## B1 ZnS
r2SCAN meta-GGA results
energy relative to the P63mc (form 1) structure: 313.8 meV/atom

## rock salt SiC
r2SCAN meta-GGA results
remark: doubtful: it includes the strain energy of another functional's geometry
energy relative to the P63mc (form 1) structure: 854.7 meV/atom